Q: What does PBE0-D3(BJ)/SMD//B3LYP-D4 give for the cleavage of the Si–Si bond in the Si cluster model Si(OH)3-SiH(SiH3)2 by HF in water (associative pathway, 3 additional explicit waters, etchant concentration 1 mol/L) (remark: this method missed its lab check)?
A: The Gibbs energy barrier at 25 °C (largest rise from the reactants or any minimum reached first) is 60.7 kJ/mol and the log10 of the Eyring rate per bond in s⁻¹ (25 °C, 1 mol/L of etchant) is 2.2.

Q: What does r²SCAN-D4/SMD//B3LYP-D4 give for the aqueous cleavage of the Zn-Se bond of Zn(OH)(H2O)2-SeH (a cluster model of ZnSe) by acid hydrolysis with H3O⁺ (3 further explicit waters, etchant at 1 mol/L, hydrolysis) (remark: this method missed its lab check; the metal has fewer neighbors than in many solids, so may react far more easily than its film; the metal may hold too few waters; ωB97M-V's barriers on metals are below measured ones)?
A: The Gibbs energy barrier at 25 °C (largest rise from the reactants or any minimum reached first) is 47.7 kJ/mol and the log10 of the Eyring rate per bond in s⁻¹ (25 °C, 1 mol/L of etchant) is 4.4.

Q: What does ωB97M-V/SMD//B3LYP-D4 give for the aqueous cleavage of the Ge-Ge bond of Ge(GeH3)3-GeH3 (a cluster model of germanium) by water (helped by H3PO4) (3 further explicit waters, etchant at 1 mol/L, direct path with no adduct) (remark: this method missed its lab check; ωB97M-V's barriers for Ge and SiGe are far above those from measured etch rates)?
A: The Gibbs energy barrier at 25 °C (largest rise from the reactants or any minimum reached first) is 176.7 kJ/mol, the log10 of the Eyring rate per bond in s⁻¹ (25 °C, 1 mol/L of etchant) is -18.2 and the log10 of the second-order Eyring rate constant per bond in L mol⁻¹ s⁻¹ (25 °C, dilute limit) is -18.2.

Q: What does r²SCAN-D4/SMD//B3LYP-D4 give for the aqueous oxidation of the Si-P bond of SiH2(OH)-PH2 (a cluster model of phosphorus-doped silicon) by H2SO5 (3 additional explicit solvent waters, etchant standard state 1 mol/L, etchant pieces together from the start, non-lowest alternative, multistep oxidation) (remark: this method missed its lab check)?
A: The Gibbs energy barrier at 25 °C (largest rise from the reactants or any minimum reached first) is 43.3 kJ/mol.

Q: What does ωB97M-V/SMD//B3LYP-D4 give for H3PO4 cleavage of the Si-O bond in Si(CF3)(OH)2-OSiH3, a cluster model of a low-k film or silane monolayer, in aqueous solution (associative pathway, 3 additional explicit waters, etchant concentration 1 mol/L) (remark: this method missed its lab check)?
A: The Gibbs energy barrier at 25 °C (largest rise from the reactants or any minimum reached first) is 47.3 kJ/mol, the log10 of the Eyring rate per bond in s⁻¹ (25 °C, 1 mol/L of etchant) is 4.5 and the log10 of the second-order Eyring rate constant per bond in L mol⁻¹ s⁻¹ (25 °C, dilute limit) is 4.5.

Q: What does r²SCAN-D4/SMD//B3LYP-D4 give for SiF3–OSiH3 + H3O⁺(aq) (Si–O acid hydrolysis, SiO2 cluster model) (associative pathway, 6 additional explicit waters, etchant concentration 1 mol/L) (remark: this method missed its lab check; rough, as its top isn't a saddle; probably too high, as the hydronium must stay beside the bond)?
A: The Gibbs energy barrier at 25 °C (largest rise from the reactants or any minimum reached first) is 36.8 kJ/mol and the log10 of the Eyring rate per bond in s⁻¹ (25 °C, 1 mol/L of etchant) is 6.3.

Q: What does ωB97M-V/SMD//B3LYP-D4 give for the oxidation of the silicon–hydrogen bond of SiH(OH)2-H with H2O2 in aqueous medium (3 further explicit waters, etchant at 1 mol/L, a second alternative to the lowest path found, multistep oxidation) (remark: this method missed its lab check; probably too high, as this functional overestimates saddles with a long O-O bond)?
A: The Gibbs energy barrier at 25 °C (largest rise from the reactants or any minimum reached first) is 131.8 kJ/mol.

Q: What does PBE0-D3(BJ)/SMD//B3LYP-D4 give for Ge-Si bond breaking by HF2⁻(aq) in SiGe modeled as a Ge(OH)F2-SiH3 cluster (3 extra explicit H2O, [etchant] = 1 M, associative alternative to the lowest pathway found) (remark: this method missed its lab check; rough, as a constrained structure stands in for a saddle; ωB97M-V's barriers for Ge and SiGe are far above those from measured etch rates)?
A: The Gibbs energy barrier at 25 °C (largest rise from the reactants or any minimum reached first) is 158.0 kJ/mol.

Q: What does ωB97M-V/SMD//B3LYP-D4 give for the aqueous cleavage of the Ge-O bond of Ge(GeH3)(OH)2-OGeH3 (a cluster model of germanium's native oxide) by HF (3 further explicit waters, etchant at 1 mol/L, associative path) (remark: this method missed its lab check)?
A: The Gibbs energy barrier at 25 °C (largest rise from the reactants or any minimum reached first) is 54.6 kJ/mol, the log10 of the Eyring rate per bond in s⁻¹ (25 °C, 1 mol/L of etchant) is 3.2 and the log10 of the second-order Eyring rate constant per bond in L mol⁻¹ s⁻¹ (25 °C, dilute limit) is 3.2.

Task: estimate the LC-ωPBE-D3(BJ)/SMD//B3LYP-D4 result for H3PO4-assisted hydrolysis of the Si–N bond in the silicon nitride cluster model Si(NH2)3-NH2 in aqueous solution (associative pathway, 3 additional explicit waters, etchant concentration 1 mol/L) (remark: this method missed its lab check; ωB97M-V's Si-N barriers are far below those from measured etch rates).
Answer: Gibbs energy barrier at 25 °C (largest rise from the reactants or any minimum reached first) 39.8 kJ/mol and log10 of the Eyring rate per bond in s⁻¹ (25 °C, 1 mol/L of etchant) 5.8

Q: What does PBE0-D3(BJ)/SMD//B3LYP-D4 give for the aqueous cleavage of the Si-P bond of SiH2(OH)-PH2 (a cluster model of phosphorus-doped silicon) by NH2O⁻ (3 further explicit waters, etchant at 1 mol/L, associative path) (remark: this method missed its lab check)?
A: The Gibbs energy barrier at 25 °C (largest rise from the reactants or any minimum reached first) is 35.2 kJ/mol and the log10 of the Eyring rate per bond in s⁻¹ (25 °C, 1 mol/L of etchant) is 6.6.

Q: What does PBE0-D3(BJ)/SMD//B3LYP-D4 give for water attack on the SiN_x model cluster Si(OH)3-NHSi(NH2)3 in the aqueous phase with rupture of the Si–N bond (+3 explicit H2O, pure H2O, associative) (remark: this method missed its lab check; ωB97M-V's Si-N barriers are far below those from measured etch rates)?
A: The Gibbs energy barrier at 25 °C (largest rise from the reactants or any minimum reached first) is 74.8 kJ/mol and the log10 of the Eyring rate per bond in s⁻¹ (25 °C, in pure water) is -0.3.